First-principles data

compound & case & functional & remark & harmonic frequency [cm^-1] \\
\hline
amorphous SiO2 with 4.1 OH per nm² & band of the Hf-O stretch of OH bonded to Hf (one mode per cell) at the reacting site after the step (O)2HfCl2* + H2O → (O)2HfCl(OH)* + HCl (earlier: HfCl4 binds at O-H and loses Cl as HCl, then the grafted group loses Cl as HCl to another O-H), 1.5 nm² cell & HSE06-D3(BJ) & such values missed their lab check in r2SCAN+rVV10; one small patch, and a learned potential made the glass; the product may have lower forms; less sure, as it couples to atoms that were held & 728 \\